DFT results

| Compound | Symmetry | Method | Result |
|---|---|---|---|
| NbPt<sub>3</sub>Si | P-4m2, tetragonal | r²SCAN | density 14.56 g/cm³; energy above competing phases 252 meV/atom; cohesive energy 6.16 eV/atom; states at Fermi level 0.49 per eV per atom |
| YRuGaSb<sub>3</sub> | R3m, rhombohedral | r²SCAN+rVV10 | volume 24.2 Å³ per atom |